Simulation summary

Calculations on Mo-site Ga (6-fold site) in Mo3B2 (space group P4/mbm) (1 in 18) with r²SCAN+SOC yield a substitutional energy of 2.26 eV.
Calculations on Sn-site Lu in Ti3Sn (space group Pm-3m) (1 in 8) with r²SCAN+SOC yield a substitutional energy of 2.32 eV.
Calculations on Ba-site Y in BaCoSi2 (space group Pmmn) (1 in 8) with r2SCAN yield a substitutional energy of -0.22 eV.
With SevenNet-l3i5+D3(BJ) (machine-learned potential), we obtain for Ga-site Ge (site 2 of 2) in Ga4Al3Sb7 (space group R3) (1 in 8) a substitutional energy of 0.74 eV.
With r2SCAN, we obtain for As-site Te in chalcopyrite cadmium tin arsenide (space group I-42d) (1 in 20) (remark: doubtful) a substitutional energy of 0.18 eV.
With PBEsol, we obtain for Ba-site Sr in BaTa4O6 (space group P4/mmm) (1 in 4) a substitutional energy of 0.28 eV.
With LDA, we obtain for Se-site Sb (site 6 of 7) in Sn3GeSSe7 (space group Cm) (1 in 21) (remark: doubtful: it includes the strain energy of another functional's geometry) a substitutional energy of 1.33 eV.
With r2SCAN, we obtain for As substituting for P (site 1 of 3) in W2P3 (space group C2/m) (1 in 18) a substitutional energy of 0.59 eV.
Calculations on Cu-site Li in LaCuZnGa2 (space group I-4m2) (1 in 5) with PBEsol yield a substitutional energy of 0.01 eV.
With SCAN, we obtain for Pt-site Ru in pyrite platinum pernitride (1 in 8) (remark: doubtful: it includes the strain energy of another functional's geometry) a substitutional energy of 1.22 eV.
Calculations on Bi-site Cd in MgCu4Bi (space group F-43m) (1 in 4) with PET-OMAD-S (machine-learned potential) yield a substitutional energy of -0.42 eV.
Calculations on Ge-site In (site 1 of 3) in ordered Sn0.125Ge0.875 (space group R3) (1 in 28) with r2SCAN yield a substitutional energy of 0.25 eV.